Calculated properties

Co in P63/mmc, interstitial O, ferromagnetic, under 1 bar of O2, if no compound forms; r²SCAN on rescaled RPBE geometries (remark: the same calculation in RPBE missed its lab check on heats of solution; this functional tends to overestimate metals' moments); log₁₀ solubility of O (O/host atomic ratio) at 400 °C -2.3; log₁₀ solubility of O (O/host atomic ratio) at 800 °C -3.1